Relaxed structures from a DFT study of interstitial O near the interface of SiO2 on the polar faces of 4H-SiC (model 3)

They can include metastable forms and reference structures, such as a clean host or a free molecule. Learned potentials proposed many of the starting structures, and made any amorphous part.

A periodic cell (C91H8O63Si119), relaxed in r2SCAN:
281
Lattice="11.0972 0 0 -0.4268 11.089 0 -0.2774 0.1456 26.3739" pbc="T T T"
C 4.126 4.508 0.609
C 3.271 7.494 0.582
C 0.037 0.058 0.738
C 8.033 0.796 0.661
C 5.027 1.531 0.687
C 1.958 2.189 0.74
C 10.128 3.017 0.717
C 7.131 3.769 0.669
C 1.153 5.226 0.734
C 5.51 9.653 0.668
C 9.296 5.971 0.78
C 6.311 6.714 0.751
C 0.331 8.177 0.78
C 8.509 8.989 0.807
C 2.414 10.415 0.833
Si 3.715 2.758 1.224
Si 9.771 1.268 1.264
Si 6.735 2.032 1.299
Si 0.724 3.502 1.323
Si 8.846 4.246 1.309
Si 5.85 4.988 1.302
Si 2.863 5.748 1.259
Si 8.028 7.209 1.331
Si 5.011 7.947 1.29
Si 4.188 10.889 1.271
Si -0.107 6.46 1.356
Si 2.025 8.663 1.366
Si 10.227 9.45 1.395
Si 7.174 10.19 1.358
Si 1.624 0.549 1.609
C 9.726 1.276 3.19
C 6.723 2.021 3.189
C 3.719 2.761 3.155
C 0.743 3.498 3.217
C 8.851 4.236 3.204
C 5.857 4.981 3.189
C 2.88 5.731 3.17
C -0.101 6.459 3.24
C 8.013 7.217 3.218
C 5.006 7.942 3.187
C 7.162 10.164 3.23
C 4.165 10.889 3.188
C 2.035 8.666 3.252
C 10.172 9.426 3.272
C 1.61 0.544 3.4
Si 6.297 0.298 3.838
Si 8.435 2.508 3.827
Si 5.433 3.254 3.811
Si 2.454 4 3.817
Si 10.561 4.734 3.849
Si 7.574 5.474 3.828
Si 4.58 6.215 3.822
Si 6.721 8.432 3.837
Si 3.739 9.169 3.85
Si 3.34 1.047 3.875
Si 0.307 1.792 3.896
Si 1.606 6.944 3.861
Si 9.722 7.696 3.868
Si 0.763 9.886 3.934
Si 8.875 10.652 3.863
C 6.295 0.29 5.733
C 8.431 2.506 5.728
C 5.437 3.249 5.713
C 2.457 3.993 5.723
C 10.567 4.733 5.744
C 7.574 5.47 5.724
C 4.582 6.212 5.719
C 6.718 8.424 5.731
C 3.735 9.169 5.746
C 3.323 1.039 5.763
C 0.314 1.782 5.777
C 1.606 6.946 5.754
C 9.714 7.691 5.759
C 0.754 9.897 5.808
C 8.863 10.643 5.756
Si 6.718 2.015 6.346
Si 5.862 4.978 6.34
Si 1.604 0.548 6.397
Si 9.706 1.279 6.378
Si 3.735 2.766 6.362
Si 0.752 3.506 6.378
Si 8.858 4.236 6.351
Si 2.882 5.713 6.364
Si -0.102 6.458 6.377
Si 8.002 7.194 6.358
Si 5.011 7.932 6.36
Si 2.035 8.665 6.399
Si 10.137 9.411 6.403
Si 7.15 10.145 6.364
Si 4.166 10.888 6.376
C 6.714 2.007 8.232
C 3.725 2.759 8.246
C 8.864 4.236 8.234
C 5.857 4.974 8.226
C 8.006 7.192 8.242
C 5.007 7.926 8.247
C 1.596 0.545 8.292
C 9.708 1.271 8.256
C 0.754 3.501 8.269
C 2.877 5.711 8.252
C -0.099 6.463 8.266
C 2.028 8.667 8.287
C 10.134 9.412 8.294
C 7.147 10.134 8.254
C 4.154 10.883 8.259
Si 7.148 3.741 8.834
Si 10.98 0.05 8.928
Si 8.003 0.773 8.869
Si 4.997 1.525 8.873
Si 2.032 2.27 8.919
Si 10.139 2.992 8.876
Si 4.148 4.475 8.877
Si 1.172 5.227 8.901
Si 9.291 5.968 8.874
Si 6.3 6.701 8.86
Si 3.304 7.428 8.899
Si 0.319 8.184 8.928
Si 8.43 8.904 8.909
Si 5.435 9.649 8.882
Si 2.448 10.396 8.911
C 7.999 0.759 10.749
C 7.149 3.739 10.698
C 6.305 6.699 10.739
C 4.984 1.52 10.759
C 2.031 2.271 10.836
C 10.138 2.979 10.758
C 4.138 4.469 10.768
C 1.165 5.227 10.798
C 9.306 5.968 10.76
C 3.296 7.418 10.796
C 0.321 8.195 10.842
C 8.432 8.89 10.818
C 5.427 9.641 10.771
C 2.439 10.398 10.807
C 10.542 11.143 10.843
Si 6.711 2.008 11.294
Si 8.866 4.232 11.31
Si 5.862 4.97 11.305
Si 0.727 3.504 11.417
Si 2.868 5.69 11.438
Si 8.009 7.143 11.428
Si 5.011 7.905 11.385
Si 2.045 8.672 11.446
Si 7.139 10.125 11.391
Si 4.153 10.88 11.401
Si 1.587 0.545 11.455
Si 9.665 1.285 11.453
Si 3.749 2.763 11.471
Si -0.096 6.464 11.45
Si 10.121 9.419 11.485
C 6.703 1.984 13.107
C 8.887 4.241 13.131
C 5.842 4.974 13.123
C 0.699 3.516 13.298
C 5.013 7.87 13.261
C 2.081 8.682 13.349
C 7.123 10.099 13.267
C 4.164 10.876 13.294
C 1.576 0.561 13.366
C 9.619 1.299 13.411
C 2.867 5.671 13.362
C -0.07 6.477 13.375
C 8.012 7.095 13.355
C 10.115 9.438 13.424
C 3.77 2.766 13.457
Si 6.305 0.319 13.786
Si 6.724 8.335 13.845
Si 3.328 1.006 13.95
Si 0.247 1.807 13.919
Si 8.268 2.647 13.879
Si 5.631 3.29 13.898
Si 10.491 4.758 13.884
Si 7.52 5.255 13.881
Si 4.613 6.127 13.855
Si 0.776 9.903 13.948
Si 2.39 3.953 14.003
Si 1.666 6.972 13.984
Si 9.7 7.671 13.998
Si 3.831 9.146 13.964
Si 8.763 10.645 14.004
C 7.145 3.726 15.117
O 6.432 0.528 15.404
O 0.207 2.006 15.538
O 10.126 4.858 15.506
O 4.771 5.896 15.474
H 9.69 7.669 15.479
O 6.681 8.205 15.47
O 3.367 0.848 15.576
O 2.083 3.848 15.649
O 1.943 7.148 15.595
O 4.212 9.126 15.594
O 1.126 9.684 15.586
O 8.441 10.634 15.639
H 7.15 3.724 16.202
Si 5.523 8.702 16.492
O 0.658 10.772 16.45
Si 7.093 11.057 16.464
Si 1.097 2.887 16.561
Si 2.48 0.495 16.865
Si 10.466 5.036 17.076
Si 4.637 6.001 17.075
Si 1.875 6.834 17.177
O 6.282 9.9 17.284
O 0.466 6.147 17.351
O 7.891 1.151 17.479
O 1.946 1.887 17.499
O 0.064 3.651 17.539
O 3.106 5.857 17.543
O 5.165 7.486 17.498
O 5.442 4.808 17.787
O 2.919 10.817 17.965
O 9.297 5.587 18.058
O 1.879 7.955 18.351
Si 7.604 1.651 18.966
O 7.05 3.169 18.98
Si 5.746 4.101 19.206
O 10.574 7.719 19.435
Si 9.672 6.356 19.469
Si 2.663 10.61 19.549
O 6.532 0.696 19.738
O 4.513 3.187 19.724
Si 0.986 8.287 19.681
O 9.014 1.59 19.764
O 1.22 9.896 19.829
O 3.878 9.638 20
O 8.248 6.775 20.085
O 3.097 0.967 20.276
O 6.062 5.258 20.284
O 10.477 5.246 20.355
O 5.929 7.909 20.523
Si 6.817 6.589 20.795
Si 3.914 2.223 20.89
O 1.469 7.675 21.118
Si 4.841 8.956 21.101
Si 6.332 0.626 21.359
Si 9.109 1.699 21.368
O 5.113 1.593 21.78
O 9.473 3.206 21.765
Si 10.387 4.529 21.801
O 5.638 10.184 21.816
O 2.987 3.089 21.87
O 10.175 0.671 22.001
O 7.675 1.254 22.002
O 2.824 5.726 22.108
O 3.896 8.128 22.104
Si 2.52 7.307 22.294
O 0.716 4.181 22.447
O 7.095 6.38 22.381
Si 2.309 4.302 22.672
O 9.638 5.562 22.77
O 8.734 9.656 23.246
Si 8.255 6.003 23.431
Si 9.511 11.069 23.438
O 2.03 7.624 23.847
O -0.12 11.009 24.113
O 2.677 4.254 24.262
O 8.673 7.291 24.294
Si 8.06 8.753 24.411
O 9.046 0.851 24.461
O 7.77 4.922 24.502
O 6.453 8.624 24.515
O 5.272 4.146 24.606
O 7.142 2.44 24.656
O 3.96 9.139 24.689
O 5.975 11.112 24.659
O 4.097 6.435 24.765
Si 3.173 7.755 25.047
Si 3.925 4.855 25.126
Si 7.605 1.004 25.182
Si 6.754 3.886 25.191
Si 5.393 9.687 25.187
Si 0.825 0.392 25.557
O 1.366 1.967 25.693
O 8.543 9.447 25.782
O 1.747 10.547 25.782
H 4.757 1.658 25.962
H 9.883 3.184 25.992
H 0.826 5.365 26.009
H 6.052 6.856 26.03
H 9.054 6.131 26.065
H 0.054 8.335 26.056

A periodic cell (C91H8O63Si119), relaxed in r2SCAN:
281
Lattice="11.0972 0 0 -0.4268 11.089 0 -0.2774 0.1456 26.3739" pbc="T T T"
C 4.128 4.51 0.612
C 3.274 7.496 0.586
C 0.04 0.058 0.74
C 8.036 0.798 0.662
C 5.028 1.532 0.686
C 1.96 2.191 0.74
C 10.129 3.018 0.716
C 7.131 3.77 0.671
C 1.155 5.228 0.734
C 5.514 9.654 0.669
C 9.296 5.973 0.781
C 6.313 6.715 0.752
C 0.333 8.178 0.781
C 8.511 8.99 0.807
C 2.417 10.416 0.835
Si 3.716 2.759 1.224
Si 9.773 1.269 1.265
Si 6.736 2.032 1.298
Si 0.725 3.504 1.322
Si 8.847 4.247 1.309
Si 5.851 4.989 1.304
Si 2.864 5.749 1.26
Si 8.029 7.21 1.331
Si 5.014 7.949 1.292
Si 4.19 10.89 1.271
Si -0.106 6.461 1.356
Si 2.027 8.664 1.367
Si 10.229 9.451 1.395
Si 7.177 10.192 1.359
Si 1.625 0.551 1.611
C 9.725 1.277 3.19
C 6.721 2.022 3.188
C 3.717 2.762 3.154
C 0.742 3.499 3.217
C 8.849 4.237 3.204
C 5.855 4.982 3.19
C 2.878 5.732 3.171
C -0.103 6.459 3.24
C 8.012 7.217 3.218
C 5.005 7.942 3.188
C 7.162 10.165 3.23
C 4.164 10.889 3.187
C 2.033 8.666 3.253
C 10.171 9.426 3.272
C 1.609 0.544 3.4
Si 6.295 0.298 3.837
Si 8.433 2.509 3.825
Si 5.431 3.255 3.81
Si 2.452 4.001 3.817
Si 10.559 4.735 3.848
Si 7.572 5.475 3.827
Si 4.577 6.216 3.823
Si 6.718 8.432 3.837
Si 3.737 9.169 3.85
Si 3.338 1.048 3.874
Si 0.305 1.793 3.895
Si 1.603 6.944 3.862
Si 9.72 7.695 3.867
Si 0.761 9.886 3.934
Si 8.874 10.653 3.862
C 6.29 0.29 5.73
C 8.425 2.507 5.725
C 5.432 3.25 5.711
C 2.451 3.994 5.723
C 10.562 4.733 5.744
C 7.568 5.469 5.723
C 4.576 6.211 5.72
C 6.712 8.423 5.731
C 3.73 9.169 5.745
C 3.319 1.04 5.761
C 0.309 1.783 5.776
C 1.6 6.945 5.754
C 9.709 7.689 5.758
C 0.75 9.896 5.807
C 8.858 10.643 5.754
Si 6.713 2.016 6.343
Si 8.853 4.236 6.349
Si 5.855 4.977 6.34
Si 1.6 0.548 6.394
Si 9.701 1.28 6.374
Si 3.73 2.767 6.361
Si 0.746 3.507 6.377
Si 2.876 5.714 6.366
Si -0.107 6.457 6.378
Si 7.996 7.192 6.356
Si 5.004 7.931 6.361
Si 2.03 8.664 6.398
Si 10.132 9.409 6.401
Si 7.144 10.145 6.36
Si 4.161 10.889 6.373
C 6.706 2.008 8.227
C 3.718 2.76 8.244
C 8.856 4.236 8.232
C 5.848 4.973 8.226
C 7.996 7.189 8.238
C 4.995 7.924 8.249
C 7.138 10.133 8.246
C 1.589 0.545 8.288
C 9.7 1.272 8.25
C 0.746 3.502 8.267
C 2.867 5.712 8.257
C -0.106 6.462 8.268
C 2.02 8.665 8.286
C 10.127 9.409 8.291
C 4.147 10.882 8.255
Si 7.14 3.741 8.831
Si 10.971 0.049 8.918
Si 7.994 0.772 8.861
Si 4.988 1.525 8.867
Si 2.023 2.272 8.913
Si 10.13 2.992 8.873
Si 4.137 4.477 8.879
Si 1.163 5.226 8.907
Si 9.282 5.967 8.873
Si 6.289 6.7 8.858
Si 3.291 7.427 8.909
Si 0.312 8.182 8.929
Si 8.418 8.902 8.899
Si 5.426 9.647 8.877
Si 2.441 10.392 8.906
C 7.986 0.757 10.738
C 7.141 3.739 10.696
C 6.289 6.698 10.736
C 4.974 1.52 10.753
C 2.021 2.273 10.825
C 10.128 2.978 10.756
C 4.124 4.473 10.771
C 1.154 5.224 10.809
C 9.295 5.968 10.759
C 3.276 7.419 10.817
C 0.311 8.193 10.845
C 8.413 8.886 10.801
C 5.415 9.637 10.764
C 2.432 10.393 10.8
C 10.531 11.141 10.827
Si 6.701 2.006 11.286
Si 8.858 4.232 11.312
Si 5.851 4.968 11.301
Si 1.581 0.543 11.429
Si 9.652 1.28 11.437
Si 0.716 3.498 11.42
Si 7.994 7.142 11.421
Si 4.997 7.905 11.386
Si 7.126 10.123 11.38
Si 4.145 10.877 11.391
Si 3.738 2.764 11.462
Si 2.852 5.688 11.461
Si -0.108 6.463 11.456
Si 2.027 8.681 11.469
Si 10.099 9.415 11.46
C 6.694 1.98 13.098
C 8.882 4.24 13.135
C 5.831 4.968 13.116
C 1.577 0.554 13.32
C 0.685 3.5 13.309
C 7.992 7.091 13.345
C 4.996 7.869 13.262
C 7.104 10.096 13.255
C 4.157 10.871 13.281
C 9.604 1.29 13.386
C 3.761 2.764 13.44
C 2.847 5.668 13.411
C -0.085 6.475 13.379
C 2.052 8.706 13.407
C 10.072 9.428 13.372
Si 6.293 0.317 13.777
Si 6.71 8.335 13.838
Si 3.32 1.005 13.914
Si 0.237 1.772 13.887
Si 8.26 2.642 13.87
Si 5.621 3.285 13.889
Si 10.487 4.751 13.894
Si 7.508 5.252 13.876
Si 4.61 6.123 13.857
Si 0.702 9.925 13.933
Si 2.374 3.921 14.028
Si 1.635 6.982 14.024
Si 9.677 7.67 13.985
Si 3.823 9.149 13.97
Si 8.744 10.64 13.986
C 7.135 3.718 15.11
O 6.41 0.526 15.397
O 3.379 0.879 15.542
O 0.212 1.829 15.514
O 10.172 4.841 15.525
O 4.834 5.904 15.467
H 9.659 7.677 15.465
O 6.678 8.217 15.463
O 1.834 7.188 15.648
O 4.208 9.127 15.601
O 0.311 9.996 15.563
O 8.419 10.643 15.62
O 2.063 3.71 15.67
H 7.14 3.714 16.195
Si 5.527 8.705 16.495
O 1.377 10.043 16.545
Si 7.079 11.062 16.453
Si 1.071 2.718 16.553
Si 2.628 0.357 16.856
Si 10.51 4.937 17.105
Si 4.697 5.992 17.067
Si 1.901 6.77 17.21
O 6.281 9.905 17.284
O 7.878 1.154 17.472
O 1.86 1.649 17.468
O 0.025 3.493 17.513
O 3.162 5.809 17.48
O 0.568 5.965 17.462
O 5.19 7.484 17.503
O 5.502 4.803 17.789
O 3.153 10.897 18.019
O 9.35 5.541 18.07
O 1.953 7.858 18.406
Si 7.616 1.629 18.972
O 7.08 3.153 19.009
Si 5.783 4.097 19.215
O -0.476 7.716 19.414
Si 9.722 6.347 19.463
Si 2.741 10.627 19.564
O 4.542 3.188 19.731
Si 1.031 8.292 19.676
O 1.281 9.908 19.735
O 6.548 0.674 19.751
O 9.033 1.547 19.756
O 8.291 6.771 20.067
O 3.904 9.621 20.059
O 3.125 0.967 20.323
O 6.096 5.263 20.284
O 10.524 5.262 20.383
O 5.977 7.913 20.542
Si 6.864 6.588 20.789
Si 3.952 2.229 20.91
Si 4.88 8.938 21.142
O 1.484 7.751 21.151
Si 6.358 0.614 21.376
Si 9.132 1.687 21.357
O 9.476 3.205 21.726
O 5.154 1.599 21.796
Si 10.408 4.513 21.809
O 3.035 3.107 21.888
O 5.666 10.177 21.852
O 10.204 0.676 22.007
O 7.707 1.24 22.006
O 2.779 5.734 22.105
O 3.94 8.086 22.132
Si 2.527 7.322 22.31
O 7.145 6.371 22.372
O 0.727 4.12 22.452
Si 2.313 4.299 22.68
O 9.673 5.529 22.808
O 8.738 9.663 23.245
Si 8.286 5.996 23.441
Si 9.521 11.072 23.44
O 2.036 7.637 23.86
O -0.113 11 24.118
O 2.679 4.263 24.27
O 8.699 7.296 24.291
Si 8.071 8.753 24.41
O 9.059 0.855 24.465
O 7.771 4.933 24.515
O 6.464 8.62 24.518
O 5.275 4.146 24.608
O 7.151 2.444 24.656
O 3.971 9.142 24.693
O 5.989 11.111 24.66
O 4.104 6.439 24.769
Si 3.93 4.859 25.13
Si 3.182 7.76 25.055
Si 7.615 1.008 25.183
Si 6.757 3.888 25.194
Si 5.405 9.687 25.189
Si 0.829 0.39 25.56
O 1.368 1.966 25.694
O 8.55 9.448 25.782
O 1.752 10.546 25.785
H 4.758 1.659 25.961
H 9.884 3.185 25.992
H 0.828 5.367 26.009
H 6.053 6.857 26.031
H 9.055 6.133 26.067
H 0.056 8.336 26.057

A periodic cell (C91H8O63Si119), relaxed in r2SCAN:
281
Lattice="11.0972 0 0 -0.4268 11.089 0 -0.2774 0.1456 26.3739" pbc="T T T"
C 4.127 4.5 0.602
C 3.28 7.485 0.574
C 0.044 0.055 0.731
C 8.035 0.791 0.661
C 5.034 1.528 0.687
C 1.965 2.186 0.738
C 10.134 3.014 0.712
C 7.135 3.766 0.665
C 1.16 5.224 0.73
C 6.317 6.711 0.745
C 5.511 9.648 0.662
C 9.303 5.969 0.774
C 0.339 8.175 0.775
C 8.515 8.985 0.808
C 2.42 10.412 0.825
Si 3.721 2.754 1.225
Si 9.778 1.266 1.259
Si 6.741 2.029 1.299
Si 0.732 3.5 1.319
Si 8.852 4.244 1.303
Si 5.854 4.985 1.295
Si 2.87 5.742 1.256
Si 8.035 7.206 1.327
Si 5.018 7.943 1.286
Si 4.194 10.887 1.268
Si -0.099 6.458 1.351
Si 2.035 8.659 1.358
Si 10.236 9.448 1.391
Si 7.178 10.186 1.355
Si 1.631 0.546 1.604
C 9.739 1.277 3.185
C 6.735 2.023 3.188
C 3.732 2.761 3.153
C 0.756 3.5 3.214
C 8.863 4.238 3.199
C 5.868 4.982 3.184
C 2.893 5.732 3.167
C -0.089 6.461 3.236
C 8.025 7.217 3.214
C 5.019 7.942 3.184
C 2.049 8.667 3.246
C 7.173 10.164 3.227
C 4.178 10.889 3.185
C 10.186 9.427 3.269
C 1.624 0.544 3.395
Si 6.311 0.299 3.836
Si 8.449 2.511 3.823
Si 5.447 3.257 3.809
Si 2.469 4.002 3.814
Si 10.574 4.737 3.844
Si 7.586 5.477 3.824
Si 4.593 6.217 3.82
Si 6.733 8.433 3.835
Si 3.753 9.169 3.848
Si 3.354 1.048 3.872
Si 0.321 1.794 3.891
Si 1.619 6.945 3.858
Si 9.735 7.697 3.864
Si 0.777 9.887 3.93
Si 8.889 10.654 3.858
C 6.315 0.295 5.731
C 8.45 2.513 5.723
C 5.457 3.257 5.71
C 2.477 4 5.719
C 10.585 4.739 5.739
C 7.591 5.477 5.721
C 4.601 6.218 5.719
C 6.735 8.428 5.731
C 3.755 9.173 5.745
C 3.345 1.045 5.76
C 0.334 1.788 5.771
C 1.624 6.951 5.751
C 9.732 7.695 5.756
C 0.774 9.901 5.804
C 8.882 10.648 5.751
Si 6.739 2.022 6.342
Si 8.876 4.245 6.346
Si 5.881 4.985 6.342
Si 1.626 0.553 6.391
Si 9.727 1.285 6.372
Si 3.757 2.773 6.359
Si 0.773 3.514 6.37
Si 2.902 5.721 6.364
Si -0.084 6.464 6.375
Si 8.021 7.201 6.359
Si 5.03 7.937 6.364
Si 2.056 8.669 6.397
Si 10.156 9.415 6.399
Si 7.171 10.149 6.362
Si 4.188 10.893 6.375
C 9.733 1.281 8.248
C 6.739 2.017 8.226
C 3.754 2.772 8.242
C 8.885 4.251 8.229
C 5.882 4.986 8.231
C 8.029 7.204 8.245
C 1.626 0.554 8.283
C 0.782 3.515 8.257
C 2.902 5.725 8.255
C -0.077 6.473 8.265
C 5.03 7.934 8.256
C 2.054 8.675 8.286
C 10.161 9.418 8.29
C 7.175 10.14 8.252
C 4.184 10.89 8.26
Si 7.172 3.75 8.834
Si -0.086 0.057 8.913
Si 8.026 0.78 8.859
Si 5.024 1.535 8.87
Si 2.06 2.284 8.906
Si 10.166 3.01 8.856
Si 4.172 4.489 8.881
Si 1.198 5.242 8.898
Si 9.312 5.982 8.878
Si 6.326 6.712 8.869
Si 3.327 7.439 8.913
Si 0.347 8.193 8.927
Si 8.459 8.915 8.916
Si 5.467 9.657 8.887
Si 2.478 10.402 8.907
C 8.026 0.766 10.736
C 10.172 3.008 10.728
C 7.177 3.747 10.701
C -0.087 0.066 10.818
C 5.018 1.532 10.757
C 2.066 2.292 10.814
C 4.166 4.49 10.775
C 1.194 5.249 10.795
C 9.327 5.989 10.769
C 6.336 6.714 10.752
C 3.321 7.437 10.822
C 0.355 8.205 10.841
C 8.475 8.904 10.835
C 5.471 9.649 10.78
C 2.478 10.407 10.801
Si 6.744 2.012 11.299
Si 8.895 4.247 11.303
Si 5.893 4.982 11.312
Si 1.631 0.562 11.426
Si 9.703 1.309 11.386
Si 0.762 3.526 11.393
Si 5.043 7.917 11.4
Si 7.184 10.135 11.407
Si 4.193 10.889 11.395
Si 3.782 2.779 11.463
Si 2.89 5.707 11.461
Si -0.072 6.48 11.454
Si 8.034 7.165 11.457
Si 2.063 8.697 11.472
Si 10.178 9.434 11.487
C 6.742 1.978 13.119
C 8.917 4.257 13.122
C 5.877 4.986 13.13
C 1.636 0.598 13.31
C 9.669 1.341 13.28
C 0.738 3.541 13.27
C 5.04 7.883 13.278
C 7.189 10.109 13.31
C 4.215 10.875 13.28
C 3.817 2.784 13.442
C 2.88 5.687 13.413
C -0.053 6.491 13.378
C 8.031 7.124 13.411
C 2.08 8.723 13.395
C 10.191 9.46 13.435
Si 6.352 0.311 13.803
Si 0.282 1.822 13.816
Si 3.388 1.027 13.918
Si 8.317 2.651 13.859
Si 5.673 3.298 13.899
Si 10.524 4.761 13.874
Si 7.556 5.264 13.894
Si 4.641 6.131 13.866
Si 6.735 8.36 13.917
Si 3.832 9.15 13.945
Si 8.869 10.712 13.899
Si 2.416 3.93 14.022
Si 1.662 7.001 14.019
Si 9.737 7.699 14.017
Si 0.828 10.003 14.049
C 7.193 3.727 15.116
O 6.436 0.452 15.423
O 0.133 1.934 15.424
O 3.445 0.846 15.544
O 10.177 4.804 15.499
O 4.809 5.864 15.479
H 9.754 7.694 15.501
O 6.55 8.267 15.543
O 8.868 11.162 15.524
O 4.062 9.088 15.593
O 2.096 3.668 15.657
O 1.799 7.209 15.653
O 1.027 10.254 15.697
H 7.196 3.718 16.201
O 8.186 10.166 16.366
Si 1.057 2.687 16.504
Si 5.335 8.684 16.541
Si 2.405 0.175 16.59
Si 6.805 11.016 16.712
Si 10.476 4.887 17.084
Si 4.596 5.94 17.072
Si 1.818 6.753 17.206
O 1.722 1.471 17.319
O 0.456 5.996 17.424
O 5.862 9.922 17.448
O 0.07 3.484 17.508
O 3.052 5.751 17.46
O 5.03 7.44 17.524
O 7.575 1.242 17.556
O 5.404 4.775 17.823
O 2.701 10.539 17.829
O 9.276 5.423 18.041
O 1.834 7.82 18.425
Si 7.448 1.698 19.075
O 6.965 3.231 19.194
Si 5.623 4.127 19.288
Si 9.602 6.223 19.448
O 10.492 7.601 19.434
Si 2.549 10.519 19.442
O 4.389 3.184 19.74
Si 0.893 8.189 19.712
O 6.385 0.711 19.807
O 8.884 1.568 19.81
O 1.121 9.805 19.821
O 8.15 6.626 20.018
O 3.79 9.602 19.954
O 3.036 0.913 20.111
O 5.846 5.321 20.348
O 10.411 5.13 20.356
O 5.922 7.962 20.505
Si 3.776 2.159 20.847
Si 6.736 6.596 20.789
Si 4.753 8.935 21.065
O 1.352 7.612 21.168
Si 6.19 0.61 21.424
Si 8.989 1.672 21.416
O 4.944 1.559 21.807
O 2.803 2.995 21.82
O 9.352 3.175 21.837
Si 10.304 4.475 21.829
O 5.486 10.164 21.85
O 10.096 0.659 21.999
O 3.83 8.04 22.034
O 7.554 1.217 22.054
O 2.732 5.652 22.102
Si 2.454 7.239 22.294
O 7.054 6.423 22.373
O 0.615 4.131 22.519
Si 2.221 4.228 22.674
O 9.577 5.571 22.741
O 8.747 9.635 23.251
Si 8.208 6.015 23.419
Si 9.504 11.056 23.442
O 2.016 7.586 23.856
O -0.117 11.028 24.097
O 2.666 4.192 24.247
O 8.657 7.279 24.304
Si 8.061 8.746 24.417
O 9.039 0.826 24.471
O 7.72 4.934 24.486
O 6.455 8.629 24.515
O 5.252 4.093 24.606
O 7.163 2.439 24.655
O 4.083 6.395 24.746
O 3.964 9.108 24.669
O 5.957 11.116 24.66
Si 3.175 7.725 25.038
Si 3.906 4.816 25.111
Si 7.598 0.997 25.185
Si 6.741 3.875 25.188
Si 5.384 9.681 25.18
Si 0.831 0.393 25.549
O 1.373 1.966 25.691
O 8.552 9.44 25.784
O 1.754 10.547 25.773
H 4.763 1.657 25.962
H 9.891 3.183 25.987
H 0.832 5.364 26.005
H 6.058 6.852 26.024
H 9.062 6.13 26.059
H 0.062 8.332 26.051
